Task: estimate the ωB97M-V/C-PCM//B3LYP-D4 result for hydrolytic cleavage of the silicon–carbon bond in SiF3-CH2CH2SiH3 (a molecular model for SiC or SiCO) by H3O⁺ in aqueous acid (plus 3 explicit H2O, etchant conc. 1 M, proceeding associatively) (remark: this method missed its lab check; the change with temperature is unreliable; probably too high, as the hydronium must stay beside the bond).
Answer: base-10 logarithm of the per-bond Eyring rate in s⁻¹ at 80 °C and an etchant concentration of 1 mol L⁻¹ -18.1 and base-10 logarithm of the per-bond Eyring rate in s⁻¹ at 160 °C and an etchant concentration of 1 mol L⁻¹ -14.4

Task: estimate the r2SCAN+rVV10 result for the band of the torsion of OH bonded to Hf (one mode per cell) at the reacting site before the step Hf-O-H* + Zr(NMe2)4 → Hf-O-Zr(NMe2)3* + HNMe2 (earlier: HfCl4 binds at O-H and loses Cl as HCl, then H2O replaces the grafted group's Cl with OH, releasing HCl (three times)) on α-cristobalite SiO2(101) surface with 4.9 single silanol groups per nm² (cell area 1.6 nm²) (remark: such values missed their lab check in r2SCAN+rVV10; less sure, as it couples to atoms that were held).
Answer: ω_harm 429 cm-1 and harmonic frequency of the deuterated isotopologue (D replacing H) 328 cm-1

Task: estimate the r2SCAN ΔSCF on r2SCAN+rVV10 geometries result for a C atom (in C9H17N2Zr; bonded to 3 H and N; one of 4 alike) of the adsorbed product of the step ZrCp(NMe2)3 → Zr(C5H5)(NMe2)2* + NMe2* on bare Ge(100) slab with p(2×2) dimer buckling (coverage = 0.78/nm2) (remark: not checked against measurements; the product may have lower forms).
Answer: C 1s BE shift vs. C bonded to 3 H and N in ZrCp(NMe2)3(g) -0.19 eV, initial-state part of the C 1s shift (relative to C bonded to 3 H and N in gaseous ZrCp(NMe2)3) 1.49 eV and core-hole screening (final-state) term of the C 1s binding energy shift w.r.t. C with 3 H and one N neighbors in gas-phase CpZr(NMe2)3 -1.68 eV

Task: estimate the DFT-HSE06 result for F on O's site next to a vacancy of Zr in ZrSiO4 [I41/amd] (charge 0, spin 1/2, about C1 symmetry, nucleus: Zr with 8 O at 1.98 to 2.41 Å, 2.41 Å from the atom with the most spin) (remark: this charge is never the stable one; the isotropic part is numerically unsure by about 3 MHz; the isotropic part lacks core polarization).
Answer: isotropic component of the ⁹¹Zr hyperfine tensor 6.92 MHz

Q: What does DFT-HSE06 give for nitrogen on the silicon site near the SiO2/silicon(001) interface (1.5 Å on the Si side of interface 2, site with 2 O and 2 Si bonded neighbours) (remark: one site in one model; a nearby site is lower; a lower state of another sort isn't counted; includes a wider rearrangement of the stack; its rebonding leaves an atom further out short of a bond; this method missed its lab check)?
A: The vertical charge transition level above the Si VBM (charge 0 → -1) is 0.77 eV, the E_rel (q: 0 → -1, after the vertical transition) is 0.39 eV and the ΔQ (0/-1) is 2.6 amu^½ Å.

Q: What does LC-ωPBE-D3(BJ)/SMD//B3LYP-D4 give for Si–Ge bond cleavage in Si(OH)3-GeH3 (a cluster model of SiGe) by NH2O⁻ in aqueous solution (plus 3 explicit H2O, etchant conc. 1 M, proceeding associatively) (remark: this method missed its lab check)?
A: The G(product complex) − G(separated reactants) at 25 °C is -96.1 kJ mol⁻¹.

Q: What does DFT-HSE06 give for F interstitial in amorphous In-Zn-O (In:Zn = 1:5) (site where it relaxes to a fluoride ion in the -1 charge state, d(F–Zn) = 1.96, 2.04, 2.10 Å, E_F = E_C, μ_F = ½E(F2)) (remark: a learned potential made the glass; not checked against measurements; one site in one model)?
A: The formation energy of the defect in the -1 charge state is -2.64 eV.

Q: What does TASK give for a Ga vacancy near the Si3N4/Al0.25Ga0.75N interface, polar faces (0.7 Å deep in Al0.25Ga0.75N, measured from interface 1 (metal-polar (0001) face of Al0.25Ga0.75N against Si3N4), 4 N neighbours) (remark: one site in one model; one charge is only metastable; includes a wider rearrangement of the stack; not converged with the cell's size; the same calculation in HSE06 missed its lab check)?
A: The +4/+3 trap level above the Al0.25Ga0.75N valence band edge is -0.40 eV.

Q: What does HSE06 on r2SCAN geometries give for a Zn atom (bonded to 4 O; 3.41 Å from the defect) at an O vacancy holding two H (charge 0; as two H on metals; the missing O was bonded to 1 In and 3 Zn; nearest metals Zn at 1.9 Å, Zn at 2.0 Å, In at 2.1 Å, Zn at 2.7 Å and Zn at 2.9 Å) in amorphous oxide of In and Zn in the atomic ratio 1:2 (remark: such values missed their lab check; a learned potential made the glass)?
A: The nuclear quadrupole coupling constant C_Q of ⁶⁷Zn is 20.0 MHz.

Task: estimate the DFT-r2SCAN result for an In atom (bonded to 6 O; 2.96 Å from the defect) at an O vacancy (charge +2; the missing O was bonded to 1 In and 2 Ga; nearest metals Ga at 1.9 Å, Ga at 2.3 Å, In at 2.5 Å, In at 3.0 Å and Ga at 3.2 Å) in a-In–Ga–Zn–O with cation ratio In:Ga:Zn = 2:3:1 (remark: not checked against measurements; a learned potential made the glass; without the cell's charged background, about 0.2 eV higher per unit of positive charge; with the core hole its sign may differ).
Answer: In 1s binding energy shift in the initial-state approximation, relative to the In mean in the pristine film -0.09 eV and In 1s binding energy shift without final-state effects, relative to the same atom in the absence of the defect 0.21 eV

Q: What does harmonic transition-state theory on RPBE//rev-vdW-DF2 give for breakdown of RhCl(PF3)2* into RhCl(PF3)* and PF3* on an Rh(111) surface carrying a preadsorbed H layer of 12.7 atoms per nm² (surface cell area 1.57 nm²) (remark: the barrier may be too high, as the path starts above the reactants' lowest state; may be too fast, as any rise to the separated fragments isn't counted)?
A: The log10 k_f(200 °C) in s⁻¹ is 2.9, the log10 k_f(300 °C) in s⁻¹ is 4.5, the log10 k_f(400 °C) in s⁻¹ is 5.6 and the log10 of the probability of reaction per impinging gas molecule at 300 °C, provided the layer does not block it is -3.9.

Q: What does HSE06 (partly with r2SCAN force constants) + T-matrix and Boltzmann transport give for interstitial cobalt in c-boron phosphide (q = +1, 2 unpaired spins, without phonon-carrier scattering) (remark: the same calculation in r2SCAN missed its lab check on dopants that give free carriers; leaves out scattering by the defect's spin or reorientation; from a small supercell, whose images affect the defect strongly)?
A: The defect concentration n_d that lowers κ_L by 10% at 300 K is 1.9e+18 per cm³ and the defect concentration n_d that lowers κ_L by 50% at 300 K is 3.9e+19 per cm³.

Q: What does rev-vdW-DF2 give for CH2C(CH2)NH2* → CH2C(CH2)NH* + H* on the Al-terminated NiAl(100) surface?
A: The N-H bond length in the transition state (breaking bond) is 1.43 Å, the ν‡ (magnitude of the imaginary frequency, fixed slab) is 1434 cm-1, the total net Bader charge of the adsorbed species in the TS geometry is -1.64 e and the ΔE_ZPE‡ for the forward reaction is -0.22 eV.

Task: estimate the DFT (LDA) result for a bilayer of H-MoSTe (S-Mo-Te from the bottom) in AbA BaB stacking (sites lettered from the bottom, anions in capitals) (remark: not checked against measurements; rough, as the gap is nearly or fully closed).
Answer: valence band edge E_v relative to the vacuum above the top surface -3.581 eV and conduction band minimum relative to the top vacuum level -3.544 eV

Task: estimate the HISS result for indium-site osmium in bixbyite indium sesquioxide [Ia-3] (In site with O coordination number 6 and average bond distance 2.19 Å, supercell moment 2 μB for charge +3, 3 μB for charge +2, metastable atomic arrangement for charge +2) (remark: such values missed their lab check).
Answer: reorganization energy in charge state +3, from the optimized geometry of charge state +2 1.12 eV, Huang–Rhys S of the final charge state +3 after a vertical transition at the geometry of charge state +2 29, 1D effective phonon energy ħΩ, charge +3, +3/+2 CCD 35 meV, reorganization energy in charge state +2, from the optimized geometry of charge state +3 1.28 eV, Huang–Rhys S of the final charge state +2 after a vertical transition at the geometry of charge state +3 33 and 1D effective phonon energy ħΩ, charge +2, +3/+2 CCD 36 meV

Q: What does RPBE give for ZrO2 [Pca21] (polar orthorhombic structure, axes b < c < a, in tension along [001], other stresses relaxed) (remark: not checked against measurements; the functionals may not fail in the same way; the crystal gives way abruptly)?
A: The engineering strain corresponding to the ideal tensile strength is 4.4 %.

Q: What does DFT-r2SCAN give for C-site P at an a-type TED in silicon carbide [P63mc] (polytype 4H, 1/3⟨11-20⟩(1-100) slip system, ξ = [0001], minimum-energy core among those found, linear defect density of 1 per 10.1 Å) (remark: this method missed its lab check in Si; may not be converged with the cell's size; a better reconstructed core would probably bind less)?
A: The dislocation binding energy for a Fermi level 0.69 eV above the valence band maximum, positive if attractive is 3.61 eV and the dislocation binding energy for a Fermi level 1.38 eV above the valence band maximum, positive if attractive is 4.10 eV.

Task: estimate the DFT-HSE06 result for Ca on Ga's site next to interstitial Li in wurtzite GaN [P63mc] (charge +1, spin 1/2, about Cs symmetry, nucleus: Ga with 4 N at 1.93 to 1.95 Å, 4.6 Å from the atom with the most spin, mean of 2 alike) (remark: the isotropic part lacks core polarization).
Answer: isotropic hf interaction constant a of ⁶⁹Ga -4.38 MHz and b(⁶⁹Ga) (axial hf term, A∥ = a + 2b) 3.44 MHz

Task: estimate the PBEsol ΔSCF on r2SCAN+rVV10 geometries result for a W atom (bonded to 5 Cl, and to Co and 2 Si of the surface) of intact adsorbed WCl5 on uncovered (111) face of CoSi2 with a terminal silicon–cobalt–silicon trilayer (coverage = 0.91/nm2) (remark: not checked against measurements; may be in another magnetic state; at best metastable, as a reacted form is lower; less sure for a transition metal in a compound).
Answer: E_B(W 4f7/2) + Φ(adsorbate-free surface) − E_B(W 4f7/2 of W bonded to 6 F in gas-phase WF6) -7.96 eV

Q: What does r2SCAN+rVV10 give for the reaction Co(NMe3)* + 2 Cl* → CoCl2(NMe3)(g) at the added Co atom (originally bonded to 4 Cl) on (10-14) surface of CoCl2 with one extra CoCl2 unit (1.49 nm² surface cell) (remark: not checked against measurements)?
A: The E_des of the etch product is 2.13 eV.

Q: What does ωB97X-D3(BJ) give for the transition state of the gas-phase ligand exchange MoO2(acac)2 + Al(CH3)3 → MoO2(acac)(CH3) + Al(acac)(CH3)2 (singlet path; acac: acetylacetonate)?
A: The absolute frequency of the imaginary mode is 46 cm-1 and the total Hirshfeld charge of the reactant 1 fragment is 0.31 e.

Q: What does DD-RSH-CAM give for selenium-site bromine in ordered GeSe0.25S0.75 [P-1] (atomically ordered alloy)?
A: The nearest-neighbour Br–Ge distance, charge state +1 is 2.65 Å, the magnitude of the Br displacement from its lattice site for defect charge +1 is 0.06 Å, the nearest-neighbour Br–Ge distance, charge state 0 is 2.65 Å and the magnitude of the Br displacement from its lattice site for defect charge 0 is 0.05 Å.

Task: estimate the r2SCAN ΔSCF on r2SCAN+rVV10 geometries result for a surface Zn atom (bonded to 3 O, and to I of the adsorbate; 1.2 Å below the adsorbate-free surface's top heavy atom; one of 2 alike) beside reacted SiH2I2 (split into SiH2 (on O) and 2 × I (on Zn)) on hydroxylated wurtzite ZnO(0001), with 5.6 bridging OH per nm² (coverage 0.92 per nm²) (remark: its lab check passed, but had no case like this; the slab has an unscreened polarization field; the slab's own field lowers the top's lines by roughly 0.2 eV against the substrate's; other products may be lower).
Answer: Zn 2p3/2 binding energy shift relative to the substrate peak 0.33 eV and initial-state term of ΔE_B(Zn 2p3/2) relative to the substrate line 0.45 eV

Task: estimate the DD-PBE0 on HSE06 geometries result for the sulfur–sulfur complex (S_P–S_P) in gallium(III) phosphide (charge +1, spin 1/2, about C2v symmetry, nucleus: Ga with 2 P at 2.39 to 2.40 Å and 2 S at 2.53 Å, with the most spin) (remark: this charge is never the stable one).
Answer: local spin population from Voronoi analysis 0.293 electrons

Task: estimate the HSE06 on r2SCAN geometries result for the recoil ejection of HfBr from the surface of hydroxylated monoclinic HfO2(001), with 7.6 bridging OH per nm², then modified (OH replaced by Br: 5.7 per nm²) (kick along the outward normal to the group HfBr as a whole with ligands that it shared with its neighbours, which has 4 Hf-O, 1 Hf-Br and 1 Br-Hf bonds to the surface and whose Hf lies 2.67 Å below the highest atom, 1.06 nm² cell at 0 K) (remark: not checked against measurements).
Answer: unrelaxed removal energy of neutral HfBr (all atoms fixed) 18.77 eV

Task: estimate the RPBE on rescaled r2SCAN geometries result for an extra N atom in amorphous Ru72B28 (in one cell, at the highest saddle of the easiest endless path, with nearby atoms Ru 1.90, Ru 1.92, Ru 2.00, Ru 2.03, B 2.05 Å away, without zero-point energy) (remark: not checked against measurements; for H in metallic glasses such barriers are mostly above the measured ones; a learned potential made the glass).
Answer: energy barrier to permeation per permeating atom measured from gas-phase N2 2.17 eV

Q: What does HSE06 on r2SCAN geometries give for an In atom (bonded to 5 O; 2.55 Å from the defect) at interstitial H (charge +1; as a hydroxyl; nearest metals Zn at 2.5 Å, In at 2.6 Å, In at 2.6 Å, Zn at 2.7 Å and In at 2.8 Å) in amorphous In-Zn oxide (In:Zn = 2:1) (remark: such values missed their lab check, which had only other elements; a learned potential made the glass)?
A: The ¹¹⁵In NQCC (C_Q) is -154 MHz.

Task: estimate the rev-vdW-DF2 result for the transition state for diffusion of H into the Si-terminated MnP-type RhSi(011) surface (axes b < a < c, the most weakly bound atom of an adsorbed layer of 10.1 H atoms/nm² (8 per cell), with the others left on the surface, between its most stable site on the surface and that up to 2.15 Å deep).
Answer: largest atomic displacement in the host lattice caused by all the cell's hydrogen atoms together 0.46 Å and substrate distortion energy E_dist per cell from all hydrogen atoms combined 1.15 eV

Q: What does DFT-HSE06 give for tetragonal Hf0.5Zr0.5O2 in P42/nmc with Ca at 3.12% of the cation sites, compensating O vacancies at 1.56% and non-compensating O vacancies at 1.56% of the O sites (fully relaxed, single Zr16Hf15CaO62 SQS) (remark: not checked against measurements)?
A: The average high-frequency dielectric constant ε_∞ is 4.70.

Task: estimate the ωB97M-V/C-PCM//B3LYP-D4 result for the reaction Si(OH)3-OAl(OH)2(H2O) + H2O (aqueous Si–O cleavage, Al silicate cluster model) (model with 3 extra explicit waters, reacting associatively in pure water) (remark: this method missed its lab check; includes the metal's uptake of water; the metal may hold too few waters; forms with a further bridge, which can be much lower, were left out).
Answer: G(product complex) − G(separated reactants) at 25 °C -6.0 kJ mol⁻¹

Task: estimate the PBEsol on HSE06 geometries result for indium-site manganese in indium(III) phosphide (charge -1, spin 5/2, about Td symmetry, nucleus: P with 4 In at 2.55 to 2.57 Å, 6.43 Å from the atom with the most spin, mean of 12 alike) (remark: the isotropic part lacks core polarization; in a test radical the isotropic part was over 25% off the all-electron value).
Answer: isotropic ³¹P hyperfine coupling constant 5.51 MHz and ³¹P dipolar HFC A_dip (A∥ = A_iso + 2A_dip) 0.64 MHz

Q: What does DFT (LDA) give for antipolar orthorhombic (Pbca) ZrO2 with Y on 6.25% of the cation sites and Nb on 6.25% of the cation sites (clamped to the polar phase's (001) plane at +2% biaxial strain, in its own lowest orientation, one quasi-random Zr28Y2Nb2O64 cell) (remark: not checked against measurements)?
A: The energy referenced to the polar Pca21 film is -19.2 meV per formula unit.